DFT results

Task: estimate the LAK + a wind-force scattering model result for the jump of one solute Mg atom into a neighboring Mo vacancy in Mo (space group Im-3m) (2.73 Å jump with fractional vector 0.5, 0.5, 0.5) (remark: the same calculation in r2SCAN missed its lab check; the calculated sign isn't robust; its sign is often wrong in transition metals).
Answer: wind effective valence times resistivity, K, with the current parallel to the atomic jump (negative sign for a wind force along the electron flow) 15 uOhm cm